{"compound": "pyrochlore calcium pyroantimonate", "method": "HSEsol", "theoretical minimum direct band gap [eV]": 1.75, "calculated density [g/cm3]": 5.36, "formation energy ΔEcp relative to the most competing phases [meV per atom]": 29}
{"compound": "monoclinic yttrium metaborate", "space_group": "P2₁/c", "system": "(001) face", "method": "r2SCAN+rVV10", "ionisation energy [eV]": 6.78}